Calculated properties

DFT-PBE gives hexagonal ZnIn2PbO6 [P-6m2] a density of states within about 0.2 eV of the Fermi level of 0.231 states/eV per atom. PBE+U gives hexagonal EuMn2CoGa2 [P6/mmm] a formation energy of -0.1 eV per atom. HSE06@PBE gives monoclinic K2SnCl6 (+2.4% biaxial strain in the (010) plane, other dimensions held) a calculated smallest direct gap of 4.318 eV. DFT-PBEsol predicts that AlRe3 [Fm-3m] has a calculated band gap of 0.0 eV. DFT-PBEsol predicts that orthorhombic Mg3SnSe2Te2 [Pmmm] has a volume of 25 Å³ per atom. DFT-PBEsol predicts that orthorhombic Hf3GeO8 [Pmmm] has a formation energy of -3.1 eV per atom. PBE+U gives orthorhombic ErEu2Si4 [Cmcm] a volume of 22 Å³ per atom. optB88-vdW gives SnGeO2 [P4/nmm] (+1% uniaxial strain along [110]) a volume of 17 Å³ per atom. DFT (LDA) predicts that NiAs-type TiSb [P63/mmc] has a density of states within about 0.2 eV of the Fermi level of 0.904 states/eV per atom and a mean Fermi velocity of 2.497 10⁵ m/s. DFT-r2SCAN predicts that orthorhombic Nb2WTaO8 [Pmmm] (on the lattice of Nb2WVO8) has a density of states within about 0.4 eV of the Fermi level of 0.472 states/eV per atom. DFT-PBEsol gives hexagonal ordered Hf0.5Zr0.5 [P-6m2] (-4.5% biaxial strain in the (0001) plane, other dimensions held) a density of states within about 0.2 eV of the Fermi level of 0.996 states/eV per atom, a mean Fermi velocity of 3.376 10⁵ m/s, an energy relative to the unstrained cell of 72.35 meV/atom and a mean in-plane stress, positive in tension of -12.45 GPa. PET-MAD-S 1.6+D3(BJ) (machine-learned potential) gives AsSbSe2Te [P2/m] a lowest optical phonon at the zone centre (negative if imaginary) of -78.60 cm⁻¹. DFT-PBE predicts that Al4P3As [P-4m2] has a lowest optical phonon at the zone centre (negative if imaginary) of 96.28 cm⁻¹, a mean electronic relative permittivity of 8.485 and a long-wavelength refractive index (mean over directions) of 2.913. DFT-PBE predicts that cubic TiNbRu2 [Fm-3m] (at 5 GPa) has a mean Fermi velocity of 3.349 10⁵ m/s. Experiment gives unstrained GaSb (zincblende, F-43m) a Debye temperature of 266 K (300 K). DFT-r2SCAN gives GaSb [F-43m] (on the lattice of InSb) a longitudinal speed of sound in a polycrystal of 3.243 km/s, a transverse speed of sound in a polycrystal of 2.271 km/s and an elastic Debye temperature of 223.9 K. CHGNet 0.3.0+D3(BJ) (machine-learned potential) predicts that 1T-HfSe2 [P-3m1] (-1.5% biaxial strain in the (0001) plane, other dimensions held) (remark: without LO-TO splitting) has a highest zone-center phonon of 212 cm⁻¹. PET-MAD-S 1.6 (machine-learned potential) predicts that tetragonal Li6GeWS8 [P-42m] (remark: without LO-TO splitting) has a highest zone-center phonon of 478 cm⁻¹. DFT-PBE predicts that orthorhombic Ru5Co3Ni2 [Cmmm] has a magnetic moment of 0.4 μB per atom. DFT-PBE predicts that Fe2Mn [I4/mmm] (remark: doubtful) has a density of states within about 0.2 eV of the Fermi level of 1.080 states/eV per atom, a mean Fermi velocity of 3.275 10⁵ m/s, a spin polarisation near the Fermi level of -8.37 % and a largest spin moment on one atom of 1.561 μB. Experiment gives ScAg2 (I4/mmm) a = 3.519, c = 8.992 Å (MoSi2 type). DFT-PBE gives ScAg2 [I4/mmm] a lattice constant a of 3.566 Å, a lattice constant c of 8.977 Å, a density of 7.585 g/cm³, a mean distance to the nearest neighbour of 2.930 Å, a shortest distance from Ag to its first shell of neighbours of 2.930 Å and a longest distance from Ag to its first shell of neighbours of 2.997 Å. DFT-PBE predicts that rhombohedral CsKH6SnO6 [R3] (+3% biaxial strain in the (0001) plane) has an energy relative to the unstrained cell of 0.626 meV/atom and a mean in-plane stress, positive in tension of 0.419 GPa. Experiment gives Mg0.5Zn0.5O (alloy) a band gap of 4.5 eV (film, metastable solid solution). HSE06@PBE predicts that trigonal ordered Mg0.5Zn0.5O [P3m1] (-1% biaxial strain in the (0001) plane) has a calculated band gap of 3.5 eV. DFT-r2SCAN gives InGa2PAs2 [Imm2] a calculated smallest direct gap of 0.945 eV. CHGNet 0.3.0+D3(BJ) (machine-learned potential) gives trigonal Sc2AlN3 [P-3m1] (+1.6% uniaxial strain along [0001]) a volume of 10 Å³ per atom.